First-principles data

When Sr2NiWO6 (P4/mbm) is calculated with CHGNet 0.3.0 (machine-learned potential), the energy relative to the I4/m order is 101.0 meV/atom.

When GaSnP2 (R-3m) (at 7.5 GPa) is calculated with DFT-r2SCAN, the lattice constant a is 3.684 Å, the lattice constant c is 18.02 Å, the density is 5.890 g/cm³, the mean distance to the nearest neighbour is 2.572 Å and the mean distance from the P site to its 6 nearest neighbours is 2.605 Å.

We ran DFT-r2SCAN on TiTaRu2 (P4/mmm) (-0.5% biaxial strain in the (001) plane) and found that its lattice constant a is 3.079 Å, its lattice constant c is 6.340 Å, its density is 11.90 g/cm³, its mean distance to the nearest neighbour is 2.677 Å, its shortest distance from Ru to its first shell of neighbours is 2.659 Å and its longest distance from Ru to its first shell of neighbours is 3.287 Å.

When Li4Na2HgPb (P4/mmm) (+0.8% biaxial strain in the (001) plane) is calculated with PET-OMAD-S (machine-learned potential), the energy relative to the unstrained cell is 0.252 meV/atom and the mean in-plane stress, positive in tension is 0.256 GPa.